According to DFT (PBEsol), CoCu in Cmmm, #65 has a volume of 11 Å³ per atom.